DFT results

We ran r2SCAN on Cu3PSe2S2 (Pmn21) and found that its largest linear electro-optic coefficient is 4.45 pm/V, its (n³r)_max is 152 pm/V and its maximum n³r/ε with ε along the applied field is 12.9 pm/V. We ran r2SCAN with spin–orbit coupling on ZrCoP (Pnma) (remark: The undoped crystal's own electrons and holes change the coefficient by 10 μV/K or more up to 10²¹ per cm³ at 300 K, up to 10²¹ at 600 K and up to 10²¹ at 900 K, and the second set's often at heavier doping and lower temperature too. Those values, of which some even have their sign reversed, hang on the overlap, and on giving electrons and holes the same relaxation time. r2SCAN can close a real gap. HSE06 gives these bands no gap) and found that its Seebeck coefficient at zero doping and T = 300 K is -18 μV/K, its Seebeck coefficient at zero doping and T = 600 K is -24 μV/K and its Seebeck coefficient at zero doping and T = 900 K is -29 μV/K. We ran r2SCAN+rVV10 and r2SCAN on tetragonal KLiTe (P4/nmm) and found that its Froehlich coupling parameter of the electron polaron is 1.38, its electron polaron binding energy is 35 meV, its conduction-band polaron mass is 0.34 m₀ and its effective longitudinal optical phonon frequency is 25 meV. We ran r2SCAN with spin–orbit coupling on CB electrons in monoclinic C10H10LiNO3 (C2) and found that its absolute Seebeck coefficient S(T = 900 K) at doping level N = 1e+18 cm⁻³ is -769 μV/K, its absolute Seebeck coefficient S(T = 900 K) at doping level N = 1e+19 cm⁻³ is -570 μV/K, its absolute Seebeck coefficient S(T = 900 K) at doping level N = 1e+20 cm⁻³ is -371 μV/K and its absolute Seebeck coefficient S(T = 900 K) at doping level N = 1e+21 cm⁻³ is -164 μV/K. When L10 AgAu is calculated with r2SCAN, the median phonon energy weighted by contribution to the resistivity at 77 K is 9.5 meV. When CB electrons in hexagonal SrIn2P2 (P63/mmc) is calculated with HSE06 with spin–orbit coupling, the absolute Seebeck coefficient S(T = 600 K) at doping level N = 1e+18 cm⁻³ is -407 μV/K, the absolute Seebeck coefficient S(T = 600 K) at doping level N = 1e+19 cm⁻³ is -262 μV/K, the absolute Seebeck coefficient S(T = 600 K) at doping level N = 1e+20 cm⁻³ is -208 μV/K and the absolute Seebeck coefficient S(T = 600 K) at doping level N = 1e+21 cm⁻³ is -94 μV/K. We ran r2SCAN+rVV10 on stibnite Sb2S3 (Pnma) and found that its vibrational Helmholtz free energy at 50 K is 31 meV per atom, its vibrational Helmholtz free energy at 100 K is 26 meV per atom, its vibrational Helmholtz free energy at 200 K is 5 meV per atom, its vibrational Helmholtz free energy at 298 K is -27 meV per atom, its vibrational Helmholtz free energy at 600 K is -167 meV per atom and its vibrational Helmholtz free energy at 1000 K is -412 meV per atom. When trigonal HgGeS (P3m1) is calculated with r2SCAN+rVV10, the mean on-site interatomic force constant (IFC) for Hg is 9 N/m, the mean on-site interatomic force constant (IFC) for Ge is 118 N/m and the mean on-site interatomic force constant (IFC) for S is 127 N/m. When monoclinic Be2Sn2AsP3 (C2) is calculated with r2SCAN (remark: signs depend on the cell's orientation), the second-order NLO tensor element d23 is 30.9 pm/V, the second-order NLO tensor element d16 is -24.1 pm/V, the second-order NLO tensor element d14 is 18.4 pm/V and the second-order NLO tensor element d22 is 2.69 pm/V. When BaPd(SeO3)2 (C2/c) is calculated with r2SCAN, the vibrational Helmholtz free energy at 50 K is 61 meV per atom, the vibrational Helmholtz free energy at 100 K is 58 meV per atom, the vibrational Helmholtz free energy at 200 K is 43 meV per atom, the vibrational Helmholtz free energy at 298 K is 20 meV per atom, the vibrational Helmholtz free energy at 600 K is -86 meV per atom and the vibrational Helmholtz free energy at 1000 K is -281 meV per atom. We ran HSE06 on SrIn2As2O7 (R32) and found that its ε_inf is 2.98, its optical index n is 1.73, its optical birefringence is 0.096, its sub-bandgap reflectance is 0.071 and its high-frequency polarizability α∞ is 21.4 Å³ per formula unit. We ran r2SCAN with spin–orbit coupling on CB electrons in trigonal Ba2CaO3 (P-3m1) and found that its absolute Seebeck coefficient S(T = 900 K) at doping level N = 1e+18 cm⁻³ is -665 μV/K, its absolute Seebeck coefficient S(T = 900 K) at doping level N = 1e+19 cm⁻³ is -467 μV/K, its absolute Seebeck coefficient S(T = 900 K) at doping level N = 1e+20 cm⁻³ is -272 μV/K and its absolute Seebeck coefficient S(T = 900 K) at doping level N = 1e+21 cm⁻³ is -102 μV/K.